Calculated properties

Task: estimate the r²SCAN + one-dimensional multiphonon theory with HSE06 coupling result for selenium replacing carbon in 4H-SiC (hexagonal C site, spin moment 0 μB in charge state +2 and 1 μB in charge state +1) (remark: from an extrapolated curve; near or past the s-wave limit, so it only shows fast capture; such values missed their lab check badly, and real capture can be far faster).
Answer: direct multiphonon capture cross-section at 300 K (electron capture at charge +2) 5.7e-13 cm²

Task: estimate the DD-r²SCAN + one-dimensional multiphonon theory with HSE06 coupling result for titanium in an interstitial position in monoclinic HfO2 (spin state with total moment 1 μB for defect charge +1 and 0 μB for defect charge 0) (remark: the spin is unsure; near or past the s-wave limit, so it only shows fast capture; such values missed their lab check badly, and real capture can be far faster).
Answer: direct multiphonon capture cross-section at 300 K (electron capture at charge +1) 6.3e-13 cm²

Task: estimate the r²SCAN + one-dimensional multiphonon theory with HSE06 coupling result for B on Si's site next to interstitial H in beta-Si3N4 in P63/m (net spin 1 μB at charge -1 and 0 μB at charge -2, in a metastable form at charge -2) (remark: one charge is never the lowest (negative U); it has rearranged away from the named sites; the pair isn't bound at some charges; one vibration describes it poorly; the carrier changes its orbital on the way; depends on where the coupling is taken; such values missed their lab check badly, and real capture can be far faster).
Answer: direct multiphonon capture cross-section at 300 K (electron capture at charge -1) 2.9e-19 cm²

Task: estimate the r²SCAN + one-dimensional multiphonon theory with HSE06 coupling result for a complex of lithium replacing gallium and hydrogen in an interstitial position in α-GaN (spin state with total moment 1 μB for defect charge 0 and 0 μB for defect charge -1) (remark: from an extrapolated curve; near or past the s-wave limit, so it only shows fast capture; such values missed their lab check badly, and real capture can be far faster).
Answer: direct multiphonon capture cross-section at 300 K (hole capture at charge -1) 2.6e-13 cm²

Task: estimate the DD-r²SCAN + one-dimensional multiphonon theory with HSE06 coupling result for a complex of tin replacing indium and a missing oxygen atom in InGaZnO4 in P2/m, no. 10 (cation-ordered cell, In site with 6 O neighbours (mean In–O 2.19 Å), O site with 1 Ga + 3 In neighbours (mean 2.15 Å), total moment 0 μB at q = +3 and 1 μB at q = +2, metastable configuration at q = +2) (remark: one charge is never the lowest (negative U); the pair isn't bound at some charges; one vibration describes it poorly; from an extrapolated curve; near or past the s-wave limit, so it only shows fast capture; such values missed their lab check badly, and real capture can be far faster).
Answer: direct multiphonon capture cross-section at 300 K (electron capture at charge +3) 2.8e-11 cm²